Within TASK, LiNaAl2Se4 (lithium sodium aluminum selenide) (space group I-42m) is found to have a directionally averaged hole effective mass (harmonic mean) of 1.259 m₀.
Within HSE, Sn2Zn4SSe5 (space group Cm) is found to have a formation energy from the elements of -0.64 eV/atom.
Within GW (G₀W₀@PBEsol), Ag2HgSiS4 (space group Pmn21) (-4.5% biaxial strain in the (001) plane, other dimensions held) is found to have a theoretical band gap of 1.50 eV.
CaFeOTe (space group P21/m) was studied in B3PW91, where its theoretical band gap equals 2.87 eV.
Within MACE-MPA-0 (machine-learned potential), intermetallic Co2PdNi4 (space group I4mm) is found to have a lowest ω_opt(Γ) (< 0 if imaginary) of 86.66 cm⁻¹.
Within DFT-LDA, MgLi3 (space group Pm-3m) (on the lattice of MgGa3) is found to have a DOS near E_F (about ±0.2 eV) of 0.438 states/eV per atom.
Within rVV10, C12H10N2Te2 (space group P1) (remark: doubtful: the cell isn't fully relaxed) is found to have a theoretical band gap of 1.43 eV.
Hf2Sn2S7Se (space group P3m1) was studied in r²SCAN+rVV10, where its theoretical min. direct gap equals 1.593 eV.
Within HSE12, Hf2SnSe6 (space group P-31m) is found to have a theoretical band gap of 0.82 eV.
Within r²SCAN+D3(BJ), ZrTeSe (space group P-3m1) (on the lattice of PdTeSe) is found to have a B_0 of 78 GPa.
L1₂-ordered Pt3Ag was studied in r²SCAN, where its theoretical band gap equals 0.00 eV.
Within GGA-PBEsol, Rb2KNaCu2As2 (space group Pm) is found to have a cell volume per atom of 27.5 Å³ per atom.
CuS (space group C2/c) was studied in r²SCAN, where its DOS near E_F (about ±0.4 eV) equals 0.375 states/eV per atom, its G_VRH equals 20.77 GPa, its Young's modulus (Voigt–Reuss–Hill average) equals 55.22 GPa, its Voigt-Reuss-Hill Poisson ratio ν_VRH equals 0.329, its isotropic aggregate V_P equals 4.081 km/s and its aggregate shear-wave velocity V_S equals 2.059 km/s.
HfTiTa2Si8 (hafnium titanium tantalum silicide) (space group P2) was studied in GGA-PBEsol, where its cell volume per atom equals 14.6 Å³ per atom.
InAlAsSb (space group P4/mmm) was studied in r²SCAN, where its cell volume per atom equals 23.5 Å³ per atom.
Within GGA-PBEsol, VAu (space group P21/m) (remark: doubtful) is found to have a DOS near E_F (about ±0.2 eV) of 0.778 states/eV per atom and a ⟨v_F⟩ of 3.191 10⁵ m/s.
Within GGA-PBEsol, CrMn3P4 (chromium manganese phosphide) (space group Pm) is found to have a formation energy from the elements of -0.72 eV/atom.
Within r²SCAN, intermetallic Y2PdPb (space group P21/m) is found to have a DOS near E_F (about ±0.2 eV) of 0.287 states/eV per atom.
Rb2O8IBr (space group I-4m2) (at 7.5 GPa) was studied in HSE, where its theoretical band gap equals 4.73 eV.
Within rVV10, C22H4F8O2 (space group P-1) (at 2 GPa) is found to have a lowest ω_opt(Γ) (< 0 if imaginary) of 46.20 cm⁻¹.
BiO2 (bismuth oxide) (space group C2/c) (+3% biaxial strain in the (100) plane) was studied in GGA-PBEsol (remark: doubtful: two programs disagree under PBEsol), where its energy relative to the unstrained structure equals 12.33 meV/atom.
intermetallic Ni3Cu3Ga2 (space group Pmmm) was studied in r²SCAN, where its B_0 equals 179 GPa.
Within PET-MAD-S 1.6 (machine-learned potential), InScPt2Ga2 (space group P-3m1) is found to have a B_0 of 112 GPa.
Within HSE, Ba2CaB2Se6 (space group C2/m) is found to have a lattice parameter a of 12.03 Å, a cell parameter along the b axis of 6.884 Å, a lattice parameter c of 8.416 Å, a density ρ of 4.401 g cm⁻³, an average distance from each atom to its closest neighbor of 2.293 Å and a cell angle beta (conventional cell) of 118.7 °.